Computed values

TiN(100) (clean surface), MoO2Cl2 adsorbed on a full inhibitor layer of 1,3-dimethylimidazol-2-ylidene (bound by IMe → C5H7N2* + ½ H2; 3.4 per nm²), in-plane cell area 1.78 nm²
functional: r2SCAN+rVV10
remark: its electronic state is in doubt
shortest adsorbate–surface Mo–N distance (Mo of the adsorbate, N of the surface): 2.14 angstrom
shortest adsorbate–surface O–Ti distance (O of the adsorbate, Ti of the surface): 1.89 angstrom
height of the precursor's Mo relative to the undisturbed layer's topmost non-H atom: -2.5 angstrom
q_Bader of the adsorbed molecule: -1.65 e